DFT results

Calculations on the reaction Si-H* + SiCl4 → Si-Cl* + SiHCl3 on Si(110):H with one Si–H bond per top-layer atom (1.25 nm² supercell) with r2SCAN+rVV10 yield a Si-Cl distance at the transition state (a bond that the reaction forms) of 2.57 Å, a Si-H distance at the transition state (a bond that the reaction forms) of 1.68 Å, a Si-H distance at the transition state (a bond that the reaction breaks) of 1.69 Å, a Si-Cl distance at the transition state (a bond that the reaction breaks) of 2.17 Å, a lower bound on the transition state's imaginary frequency of 158 cm-1 and a zero-point correction to the transition-state energy (relative to the separated reactants) of 0.01 eV. Calculations on the etch step (*O)3Si(CH3) + HCl(g) → (*O)3SiCl + CH4(g) (HCl replacing CH3) on amorphous SiO2 with 4.1 Si-CH3 per nm² (at the Si that starts bonded to O at 1.62, O at 1.64, O at 1.67 and C at 1.85 Å, whose 1.85 Å bond breaks, 1.45 nm² cell) with r2SCAN+rVV10 (remark: one patch of a glass that a learned potential made; one site of one small amorphous model) yield a Si-Cl distance at the transition state (a bond that the reaction forms) of 2.64 Å, a C-H distance at the transition state (a bond that the reaction forms) of 1.27 Å, a Cl-H distance at the transition state (a bond that the reaction breaks) of 1.73 Å, a Si-C distance at the transition state (a bond that the reaction breaks) of 2.17 Å and a lower bound on the transition state's imaginary frequency of 554 cm-1. With r2SCAN+rVV10, we obtain for the etch step (*N)2(*NH)SiH + HCl(g) → (*N)2(*NH)SiCl + H2(g) (HCl replacing H) on β-Si3N4(0001) with 6.0 NH2 and 6.0 NH per nm² (1.50 nm² cell) a Si-Cl distance at the transition state (a bond that the reaction forms) of 2.71 Å, a H-H distance at the transition state (a bond that the reaction forms) of 0.81 Å, a Cl-H distance at the transition state (a bond that the reaction breaks) of 1.99 Å, a Si-H distance at the transition state (a bond that the reaction breaks) of 1.83 Å and a lower bound on the transition state's imaginary frequency of 298 cm-1. Calculations on the etch step (*Ge)2(*GeH)Si(OH) + HCl(g) → (*Ge)2(*GeH)SiCl + H2O(g) (HCl replacing OH) on Si0.5Ge0.5(100) with Si–OH and Ge–H on every dimer, alternating between the two sides of the row (site: Si, initial bonds: O 1.66 Å, Ge 2.39 Å, Ge 2.39 Å, Ge 2.46 Å, bond broken: 1.66 Å, cell area: 1.22 nm²) with r2SCAN+rVV10 (remark: one random arrangement of the alloy) yield a Si-Cl distance at the transition state (a bond that the reaction forms) of 2.52 Å, a O-H distance at the transition state (a bond that the reaction forms) of 0.99 Å, a Cl-H distance at the transition state (a bond that the reaction breaks) of 2.09 Å and a Si-O distance at the transition state (a bond that the reaction breaks) of 1.93 Å. Calculations on the reaction Si-H* + HfCl4 → Si-Cl* + HfHCl3 on 4H-SiC(0001) surface with each outermost Si atom capped by a single H (0.98 nm² supercell) with r2SCAN+rVV10 (remark: on the hexagonally stacked one of this polytype's two terraces) yield a Si-Cl distance at the transition state (a bond that the reaction forms) of 2.60 Å, a Hf-H distance at the transition state (a bond that the reaction forms) of 2.01 Å, a Si-H distance at the transition state (a bond that the reaction breaks) of 1.68 Å, a Hf-Cl distance at the transition state (a bond that the reaction breaks) of 2.49 Å, a lower bound on the transition state's imaginary frequency of 85 cm-1 and a zero-point correction to the transition-state energy (relative to the separated reactants) of -0.01 eV. Calculations on the etch step (*Ge)SiHF2 + HCl(g) → *GeH + SiHClF2(g) (HCl breaking the last Si-Ge back bond) on Ge(111):H (1 H per top Ge) (1.25 nm² surface cell) with r2SCAN+rVV10 yield a Si-Cl distance at the transition state (a bond that the reaction forms) of 2.59 Å, a Ge-H distance at the transition state (a bond that the reaction forms) of 1.88 Å, a Cl-H distance at the transition state (a bond that the reaction breaks) of 1.71 Å, a Si-Ge distance at the transition state (a bond that the reaction breaks) of 2.69 Å and a lower bound on the transition state's imaginary frequency of 623 cm-1. With r2SCAN+rVV10, we obtain for the reaction Cl* + SiMe3* → SiMe3Cl (ligand's removal by a reducing agent's fragment; following SiMe3Cl → SiMe3* + Cl*; the grafted Si is bonded to one Pt of the surface) on clean Pt(111) (1.07 nm² surface cell) (remark: its electronic state is in doubt) a Si-Cl distance at the transition state (a bond that the reaction forms) of 2.45 Å, a Si-Pt distance at the transition state (a bond that the reaction breaks) of 2.81 Å, a Cl-Pt distance at the transition state (a bond that the reaction breaks, shortest of 3) of 2.32 Å, a Cl-Pt distance at the transition state (a bond that the reaction breaks, longest of 3) of 3.87 Å and a lower bound on the transition state's imaginary frequency of 138 cm-1. Calculations on the reaction Cl* + SiMe3* → SiMe3Cl (ligand's removal by a reducing agent's fragment; following SiMe3Cl → SiMe3* + Cl*; the grafted Si is bonded to three W of the surface) on clean W(110) (1.13 nm² surface cell) with r2SCAN+rVV10 yield a Si-Cl distance at the transition state (a bond that the reaction forms) of 2.41 Å, a Si-W distance at the transition state (a bond that the reaction breaks, shortest of 3) of 3.94 Å, a Si-W distance at the transition state (a bond that the reaction breaks, longest of 3) of 5.58 Å, a Cl-W distance at the transition state (a bond that the reaction breaks, shortest of 3) of 2.54 Å, a Cl-W distance at the transition state (a bond that the reaction breaks, longest of 3) of 4.37 Å and a C-W distance at the transition state (a bond that the reaction breaks, shorter of two) of 4.54 Å. With r2SCAN+rVV10, we obtain for the reaction SiMe3Cl → SiMe3* + Cl* (dissociative adsorption) on TiN(100) surface without adsorbates (1.16 nm² surface cell) (remark: its electronic state is in doubt) a Si-Cl distance at the transition state (a bond that the reaction breaks) of 2.43 Å and a lower bound on the transition state's imaginary frequency of 150 cm-1. With r2SCAN+rVV10, we obtain for the reaction Si(nPr)Cl3 → Si(nPr)Cl2* + Cl* (Si(nPr)Cl3 = trichloro(propyl)silane) on clean Cu(111) surface (0.88 nm² supercell) a Si-Cl distance at the transition state (a bond that the reaction breaks) of 2.22 Å, a lower bound on the transition state's imaginary frequency of 154 cm-1 and a zero-point correction to the transition-state energy (relative to the separated reactants) of -0.05 eV.